DFT results

SnGe3Te4 (Pm), neutral Ge-on-Te antisite (site 3 of 4), 32-atom cell, from the pure elements
functional: LDA
remark: doubtful: it includes the strain energy of another functional's geometry
defect formation enthalpy ΔHf: 1.72 eV

(11-20)-oriented ordered Hg₀.₂₅Zn₀.₇₅S surface (P3m1), 9.6 Å film
functional: HISS
ionization potential: 6.81 eV